{"compound": "(10-10)-oriented intermetallic Ti2Ga surface", "space_group": "P63/mmc, no. 194", "system": "7.8 Å slab", "method": "PET-MAD-S 1.6 (machine-learned potential)", "specific surface energy [J/m²]": 2.29}
{"compound": "PdNiGeSi", "system": "thin film exposing the (010) face, around 12 Å in thickness, indices relative to the ordered structure's axes, outermost Ge exchanged for Pt", "method": "DFT-r2SCAN", "density of states within about 0.2 eV of the Fermi energy [states/eV per atom]": 0.495}
{"compound": "B1 PbSe", "system": "neutral antisite Pb on the Se sublattice, supercell size: 32 atoms, chemical potential limit: Se-rich", "method": "DFT (LDA)", "remark": "doubtful: it includes the strain energy of another functional's geometry", "energy of formation [eV]": 3.12}
{"compound": "demicheleite-(I) (BiSI)", "system": "(010) slab, 4.2 Å slab", "method": "DFT-PBE", "ionization potential [eV]": 6.11, "experiment": "BiSI (Pnma): ionisation energy 6.1 eV (approximate, BiOI contamination on sample surface)"}